4H-SiC in P63mc, N on C's site next to a vacancy of C, on the hexagonal site of C and the quasi-cubic site of C, net spin 1 μB at charge +2 and 0 μB at charge +1
functional: DD-r2SCAN
remark: a lower electronic state was found; the pair isn't bound at some charges; other motions may carry the capture; such barriers missed their lab check, and real ones can be far lower
electron capture barrier from Marcus theory (initial charge state +2): 0.47 eV